First-principles data

With hybrid DFT (HSE06), we obtain for AgGa2S3Br (No. 8) a calculated band gap of 2.51 eV.
With WC, we obtain for PtAu3 (No. 166) a calculated band gap of 0.00 eV.
With DFT-PBEsol, we obtain for Tb2CuInC (No. 123) a calculated band gap of 0.00 eV.
With DFT (r2SCAN), we obtain for LiMgIr4Sn4 (No. 25) (1 + 1 superlattice) a calculated band gap of 0.00 eV.